Computed values

| Crystal | Symmetry | Method | Incompressibility [GPa] |
|---|---|---|---|
| Cd₄YSbO₄ | P4/mmm | PET-OMat-S (machine-learned potential) | 75 |
| ZrHfGe₂O₈ | P-4m2 | MACE-MPA-0 (machine-learned potential) | 167 |
| rhombohedral perovskite caesium germanium iodide | - | PBEsol | 17 |
| WZrSe₈ | P422 | PET-OMat-S (machine-learned potential) | 50 |
| SnMg₃O | Pm-3m | PBE | 70 |
| AlGaAsSb | Pmm2 | PBEsol | 60 |
| AuCs₂SbBr₆ | P4/mmm | PET-MAD-S 1.6 (machine-learned potential) | 22 |
| SnGe₄C | P2₁ | MACE-MPA-0 (machine-learned potential) | 69 |